First-principles data

Formula	Symmetry	System	Theory	Remark	Result
LiScCo4Se8	F-43m	-	GGA-PBEsol	without LO-TO splitting	top optical phonon 334 cm-1
Fe2 O5 Sr3	Immm	-0.5% biaxial strain in the (001) plane	GGA-PBEsol	-	longest distance from Fe to its first shell of neighbours 1.916 Å; strain normal to the (001) plane 0.277 %